Simulation summary

LiHSO₄ (P1) by r2SCAN => ε_elec from r2SCAN 2.10
La₃Ir₄Si₃ (Cmcm) by PBE => G 38.5 GPa, modulus of elasticity 105 GPa